Simulation summary

Calculations on Y2MgSe4 [Fd-3m] with r2SCAN yield a calculated least direct gap of 1.81 eV.
With r²SCAN+rVV10, we obtain for Cd₃Sn₂TeI₄Br₄ [P-3m1, no. 164] a calculated least direct gap of 0.67 eV.